Calculated properties

Calculations on monoclinic Nd4Mg3Co2 in P2/m, no. 10 with r²SCAN yield an average Bader volume per Nd atom of 26.6 Å3, an average Bader volume per Mg atom of 25.0 Å3 and an average Bader volume per Co atom of 26.2 Å3. With r²SCAN, we obtain for hexagonal Cu2TiAl in P6_3/mmc, no. 194 an average Bader volume per Cu atom of 17.9 Å3, an average Bader volume per Ti atom of 10.8 Å3 and an average Bader volume per Al atom of 8.9 Å3. Calculations on perovskite HgTiO3 in R-3c, no. 167 with r²SCAN yield an average Bader volume per Hg atom of 16.4 Å3, an average Bader volume per Ti atom of 6.8 Å3 and an average Bader volume per O atom of 11.3 Å3. With r²SCAN, we obtain for Hf3TaN2 in Cmcm an average Bader volume per Hf atom of 15.4 Å3, an average Bader volume per Ta atom of 20.6 Å3 and an average Bader volume per N atom of 11.0 Å3. Calculations on tetragonal Ca5Ni2As in I4/mcm, no. 140 with r²SCAN yield an average Bader volume per Ca atom of 16.6 Å3, an average Bader volume per Ni atom of 35.6 Å3 and an average Bader volume per As atom of 47.2 Å3. Calculations on monoclinic Na2NiF5 in C2/c, no. 15 with r2SCAN+U yield an average Bader volume per Na atom of 8.4 Å3, an average Bader volume per Ni atom of 7.1 Å3 and an average Bader volume per F atom of 15.1 Å3. Calculations on tetragonal CaLaSi4 in I-4m2, no. 119 with r²SCAN yield an average Bader volume per Ca atom of 14.2 Å3, an average Bader volume per La atom of 22.4 Å3 and an average Bader volume per Si atom of 22.9 Å3. Calculations on tetragonal La10Ga5Br4 in I4/mcm, no. 140 with r2SCAN+rVV10 yield an average Bader volume per La atom of 26.6 Å3, an average Bader volume per Ga atom of 31.1 Å3 and an average Bader volume per Br atom of 30.3 Å3.